Simulation summary

Crystal & Space group & Method & Average volume per atom [Å³ per atom] \\
\hline
CaCuO2 & P4/mmm & optB86b-vdW & 11.7 \\
Ta3AgAu & I4mm & r²SCAN & 17.5 \\